First-principles data

1. Ag2GaBSe4 (space group I-4): PBEsol+D3 me* 0.11 m_e
2. GeHfO4 (space group #65): mBJ me* 0.43 m_e